Computed values

formula  space group  system  theory  remark  result
Na2SrPbCl6  R3  neutral Na vacancy (site 1 of 2), 40-atom cell, from the pure elements  r2SCAN+rVV10  doubtful: it includes the strain energy of another functional's geometry  formation energy 5.04 eV
Ge5Si3  P-4m2  Si_Ge^0 (site 1 of 3), 32-atom host supercell, Ge-rich regime  TPSS  doubtful: it includes the strain energy of another functional's geometry  formation energy -0.12 eV
Ti2Pd2Ag(100) slab  P4/mbm  film thickness 7.4 Å  HISS  -  D(E) averaged from about 0.2 eV below to about 0.2 eV above EF 0.631 states/eV per atom
MoW2Mn6Si3  C2/m  -  HSE06  -  longitudinal acoustic velocity (polycrystalline average) 7.214 km/s; speed of sound (shear waves, polycrystal) 4.196 km/s; θD^el 609.1 K
V4N  Pm-3m  -  LDA  -  D(E) averaged from about 0.4 eV below to about 0.4 eV above EF 1.186 states/eV per atom
Hf4AuGeN2(11-20) slab  P-6m2  film thickness 8.0 Å  r2SCAN+SOC  -  D(E) averaged from about 0.2 eV below to about 0.2 eV above EF 0.488 states/eV per atom
InGa3Te2Se2  Cm  -  GW (G₀W₀@r2SCAN)  -  theoretical band gap Eg 1.13 eV
Ta2Nb2W5  Immm  -  PET-OMat-S (machine-learned potential)  -  speed of sound (shear waves, polycrystal) 2.214 km/s; θD^el 288.3 K
Fe3GaAl2  P4/mmm  -  PBEsol  doubtful: the average over energy may be far from the value at the Fermi level itself, and can even change the other way  near-EF spin polarization -58.76 %
BaYAgTe3  Cmcm  As_Te (3-fold site), 1 in every 18 substituted  LDA  doubtful: it includes the strain energy of another functional's geometry  energy of substitution 1.34 eV
PtAu3In2  C2/m  -  HSE06  -  theoretical band gap Eg 0.00 eV
hcp elemental silver  P63/mmc  Nb_Ag, 6.25% Nb doping  r²SCAN  doubtful: the differences between the cells may be largely numerical noise or rounding  atomic volume change ΔΩ/Ω0 0.129 %
SrAg2GaSn  Imm2  -  LDA  doubtful: it includes the strain energy of another functional's geometry  enthalpy of formation -0.35 eV atom⁻¹
Hf2TaSe3Te3  Cm  isolated sheet, 2L  HISS  -  D(E) averaged from about 0.2 eV below to about 0.2 eV above EF 0.274 states/eV per atom
HfTa2N  P4/nmm  -  PET-OMAD-S (machine-learned potential)  -  minimum optical phonon frequency ω_min at the Γ point (imaginary modes negative) 69.73 cm⁻¹
Y3Zr3TaN8  R-3m  Pb_Zr, 1 in every 12 substituted  PBEsol  -  energy of substitution 6.92 eV